r2SCAN+U run on TlCuScF6 (C2, monoclinic) finished: mean atoms-in-molecules (AIM) charge on Tl = 0.93 e, mean atoms-in-molecules (AIM) charge on Cu = 1.44 e, mean atoms-in-molecules (AIM) charge on Sc = 2.24 e, mean atoms-in-molecules (AIM) charge on F = -0.77 e
r2SCAN+U run on RbMnNpBr6 (P-31c, trigonal) finished: mean atoms-in-molecules (AIM) charge on Rb = 0.88 e, mean atoms-in-molecules (AIM) charge on Mn = 1.37 e, mean atoms-in-molecules (AIM) charge on Np = 2.01 e, mean atoms-in-molecules (AIM) charge on Br = -0.71 e